Simulation summary

At the rev-vdW-DF2 level, the cyclo-C(O)CCH2CHCHCHCHCH adsorption structure on Rh(100) shows a shortest bond from adsorbate O to surface Rh of 2.05 Å, a shortest bond from adsorbate C to surface Rh of 2.04 Å, a O-C bond length within the adsorbate of 1.33 Å and a longest C-C bond length within the adsorbate of 1.53 Å.